Computed values

zinc blende indium phosphide, Ta_In, neutral, 2 unpaired electrons, 1e20 defects/cm³; r²SCAN + T-matrix and Boltzmann transport (remark: this method missed its lab check; leaves out scattering by the defect's spin or reorientation); average inverse relaxation time for phonon-defect scattering at 0.5 THz (mass term only) 0.019 ns⁻¹; average inverse relaxation time for phonon-defect scattering at 1 THz (mass term only) 0.55 ns⁻¹; average inverse relaxation time for phonon-defect scattering at 1.5 THz (mass term only) 13 ns⁻¹; average inverse relaxation time for phonon-defect scattering at 2 THz (mass term only) 20 ns⁻¹; average inverse relaxation time for phonon-defect scattering at 3 THz (mass term only) 11 ns⁻¹
Si(100)(2×1) with 0.5 ML NH2 and 0.5 ML H paired on each dimer, with NH2 confined to one side of the row, Cl atom (bonded to Zr; one of 4 alike) of intact adsorbed ZrCl4, coverage 0.85 per nm²; r²SCAN+rVV10; d(Cl–Zr) 2.38 Å; vertical distance above the highest heavy atom of the adsorbate-free surface 3.0 Å
Ru monomer at an A step (square microfacet) on Ru(0001), with Ag at every third edge site; RPBE (remark: the same calculation in r2SCAN+rVV10 missed its lab check on barriers; the adatom is metastable, as it's lower once it enters or rearranges the surface; the added element's arrangement is assumed); terrace migration energy for hopping, upper terrace 0.923 eV; edge-diffusion activation barrier at the lower step edge (hop mechanism) 1.488 eV; step-down diffusion barrier via the hopping mechanism, relative to the upper-edge site 0.816 eV; excess energy of the hop-down transition state over the terrace-hop transition state 0.330 eV; step-edge exchange barrier for downward transport, referenced to the adatom at the upper edge 0.490 eV; additional step-edge barrier for exchange descent, taken as descent saddle energy minus terrace saddle energy 0.004 eV
β-Ga2O3 (space group C2/m), Mn on Ga's site, charge +1, spin 3/2, on the Ga site with 6 O at a mean 2.00 Å, about Cs symmetry, nucleus: Ga with 6 O at 1.92 to 2.13 Å, 3.06 Å from the atom with the most spin, mean of 2 alike; PBEsol on HSE06 geometries (remark: the isotropic part lacks core polarization); isotropic hf interaction constant a of ⁶⁹Ga 24.5 MHz; axial hyperfine coupling constant b of ⁶⁹Ga (with A∥ = a + 2b) 1.32 MHz
the gas-phase dissociative electron attachment e⁻ + HfOCl2 → HfCl2⁻ + O; ωB97M-V//ωB97X-D3(BJ) (remark: not checked against measurements); thermochemical threshold Eth(0 K) 5.83 eV
low-cristobalite SiO2 (101) facet terminated by single silanols at 4.9/nm², C atom (in a molecule with no bond to the surface; bonded to 3 H and O; one of 3 alike) of intact adsorbed SiPh(OMe)3, coverage 0.61 per nm²; HSE06 ΔSCF on r²SCAN+rVV10 geometries (remark: not checked against measurements); core-level C 1s binding-energy shift (relative to C bonded to 3 H and O in gaseous SiPh(OMe)3) 0.37 eV
gas-phase dissociative electron attachment e⁻ + SiMe(OEt)2 → SiMe(OEt)⁻ + OEt; ωB97M-V//ωB97X-D3(BJ) (remark: not checked against measurements; a structure keeps a stray imaginary mode); thermochemical threshold Eth(0 K) 3.13 eV
4H-silicon carbide, C_Si-O_C, in its lowest form at each charge; r²SCAN (remark: not checked against measurements); defect relaxation volume for q = 0 -7.6 Å^3; strain derivative of the formation energy in charge state 0 under tensile biaxial strain in the (001) plane 119 meV/%; strain sensitivity of the defect formation energy under [100] uniaxial tensile stress, signed minimum over orientations (q = 0) -17 meV/%; maximum ∂E_form/∂ε over orientations, uniaxial tension along [100] with lateral relaxation, charge state 0 176 meV/%
β-Si3N4(0001) functionalized with NH2 at 6.0/nm² and NH at 6.0/nm², band of the antisymmetric N-H stretch of weakly hydrogen-bonded NH2 bonded to Si (4 modes per cell) at the reacting site before the step N-H* + Hf(MeCp)2Me(OMe) → N-Hf(MeCp)2(OMe)* + CH4, 1.5 nm² cell; rev-vdW-DF2; mean bond length ⟨r⟩ of the stretching bonds 1.021 Å
SnO2 (P42/mnm) with Ge on 3.12% of the Sn sites (8.6×10²⁰ cm⁻³), periodic array of neutral dopants, at the undoped r2SCAN lattice, no spin-orbit coupling; HSE06 on r²SCAN geometries (remark: not checked against measurements); cell volume times rms matrix element of the dopant potential between conduction states separated by 0.66 Å⁻¹ and lying 1.28 eV from the band edge 15 eV Å³
gas-phase ion-pair formation e⁻ + YCl2(OiPr) → YCl(OiPr)⁺ + Cl⁻ + e⁻; B2GP-PLYP-D3(BJ)//ωB97X-D3(BJ) (remark: not checked against measurements); thermochemical threshold Eth(0 K) 7.63 eV
Rh(111) with a top layer of composition Rh0.75Ti0.25; r²SCAN+rVV10 (remark: the slab's magnetism may be an artefact; the added element's arrangement is assumed); work function Φ 5.04 eV
conversion of adsorbed N2H4 and adsorbed chlorine into adsorbed NH2NH and adsorbed HCl on Hf/N-terminated HfN(100); harmonic transition-state theory on RPBE//rev-vdW-DF2 (remark: the program warned about an electronic state; freeing the products takes more than this barrier; probably too high; only an estimate, as no saddle converged; a reactant or product has no intact minimum); log10(kf/s⁻¹) at 200 °C, per site at unit coverages -2.7; log10(kf/s⁻¹) at 300 °C, per site at unit coverages 0.4; log10(kf/s⁻¹) at 400 °C, per site at unit coverages 2.5
the aqueous oxidation of the Si-Sn bond of Si(OH)3-SnH3 (a cluster model of SiGeSn) by HO2⁻, 3 further explicit waters, etchant at 1 mol/L, multistep oxidation; ωB97M-V/C-PCM//B3LYP-D4 (remark: this method missed its lab check; in ωB97M-V/SMD it lies below a neighboring minimum, so is no barrier from that side); free energy of the second transition state (formation of the Sn-O bond, cleavage of the Si-Sn and O-O bonds and hydrogen transfer) with respect to the isolated reactants at 25 °C -17.5 kJ/mol
Si–H cleavage reaction of Si(OH)3-H with HF2⁻ in water, 3 further explicit waters, etchant at 1 mol/L, associative path; r²SCAN-D4/SMD//B3LYP-D4 (remark: this method missed its lab check); Gibbs energy of activation at 25 °C taken as the largest increase from the reactants or any preceding minimum 40.6 kJ/mol; log10 of the Eyring rate constant per bond (s⁻¹) at 25 °C and 1 M etchant 5.7
the gas-phase reaction Zr(NMe2)3(Me-amd) → Zr(NMe2)3 + Me-amd, Me-amd: N,N'-dimethylacetamidinato; a collision-limit estimate on CCSD(T)//PBE0-D3(BJ) (remark: not checked against measurements; the program warned about an electronic state); log10 of an upper bound on the high-pressure rate constant in s⁻¹ at 200 °C -31.9; log10 of an upper bound on the high-pressure rate constant in s⁻¹ at 300 °C -22.9; log10 of an upper bound on the high-pressure rate constant in s⁻¹ at 400 °C -16.5